Calculated properties

[optB88-vdW//rev-vdW-DF2] splitting of chemisorbed SiHBr into adsorbed SiH and a bromine adatom on Si-terminated WSi₂(112) with the tetragonal structure (remark: not checked against measurements; the surface itself rearranges): reaction energy at infinite separation of the adsorbed species = -0.32 eV
[r2SCAN+rVV10//rev-vdW-DF2] the reaction Ru(PF3)5* → Ru(PF3)4* + PF3* on Ru(0001) (remark: this method puts whole depositions too far uphill): reaction energy at infinite separation of the adsorbed species = -3.44 eV
[r2SCAN+rVV10//rev-vdW-DF2] the reaction MoO(NH)* → Mo(OH)N* on Mo/N-terminated β-Mo2N(001) (remark: this method puts whole depositions too far uphill): reaction energy at infinite separation of the adsorbed species = 0.81 eV
[rev-vdW-DF2] the reaction MoCp2Cl2* + Al(CH3)2* → MoCp2Cl* + Al(CH3)2Cl* on Mo(110) (remark: this method puts whole depositions too far uphill): reaction energy at infinite separation of the adsorbed species = -2.86 eV